Calculations on the aqueous conversion of [WOF2(OH)2]⁻ (distorted trigonal bipyramidal, doublet) to [WOF2(OH)2(H2O)]⁻ (octahedral, doublet) (equation balanced using liquid H2O) with LC-ωPBE-D3(BJ)/SMD//B3LYP-D4 with no outer waters (remark: not checked against measurements) yield a standard Gibbs energy change at 25 °C of 4.6 kJ/mol. With PBE0-D3(BJ)/SMD//B3LYP-D4 with no outer waters, we obtain for the aqueous conversion of [Ta(C2H4O2)(OH)4]⁻ (distorted octahedral, singlet, ligand bound by 2 alcohol O) to [TaO(C2H5O2)(OH)3(H2O)]⁻ (octahedral, singlet, ligand bound by 1 alcohol O, protonated at alcohol O) (balanced by liquid water; ligand, in any protonation state: ethylene glycol) (remark: not checked against measurements) a standard Gibbs energy change at 25 °C of 21.6 kJ/mol. With LC-ωPBE-D3(BJ)/SMD//B3LYP-D4 with no outer waters, we obtain for the aqueous conversion of [Ce(CH4N2O)(H2O)7]³⁺ (dodecahedral, doublet, ligand bound by 1 carbonyl O) to [Ce(CH4N2O)(H2O)6]³⁺ (capped trigonal prismatic, doublet, ligand bound by 1 carbonyl O) (balanced by liquid water; ligand, in any protonation state: urea) (remark: not checked against measurements) a standard Gibbs energy change at 25 °C of 4.1 kJ/mol. Calculations on the aqueous conversion of [AsO2(HPO4)(OH)]²⁻ (tetrahedral, singlet, ligand bound by 1 phosphoryl O, protonated at phosphoryl O) to [As(PO4)(OH)4]²⁻ (trigonal bipyramidal, singlet, ligand bound by 1 phosphoryl O) (balanced by liquid water; ligand, in any protonation state: phosphate) with LC-ωPBE-D3(BJ)/SMD//B3LYP-D4 with no outer waters (remark: not checked against measurements) yield a standard Gibbs energy change at 25 °C of 26.1 kJ/mol.